With DFT-r2SCAN, we obtain for monoclinic Sr2In3N2 in P21/m, no. 11 a V/N of 21.1 A^3/atom.